crystal; space group; case; functional; oxygen-17 hyperfine interaction tensor eigenvalue closest to zero [MHz]; oxygen-17 hyperfine interaction tensor eigenvalue with the middle absolute value [MHz]; largest-magnitude principal value of the ¹⁷O hyperfine tensor [MHz]; core contribution to the ¹⁷O Fermi contact term [MHz]
α-quartz SiO2; -; complex formed by arsenic substituting for silicon and a vacancy on the oxygen sublattice, charge 0, spin 1/2, about C1 symmetry, nucleus: O with 2 Si at 1.62 Å, 1.62 Å from the atom with the most spin, the higher in isotropic coupling's size of 2 such; HSE; -49.7; -50.8; -83.6; 7.88
monoclinic HfO2; P21/c; interstitial Fe, charge +2, spin 2, about Ci symmetry, nucleus: O with 1 Fe at 1.94 Å and 3 Hf at 2.16 to 2.21 Å, 1.94 Å from the atom with the most spin, mean of 2 alike; HSE; -8.84; -10.0; -14.2; 2.98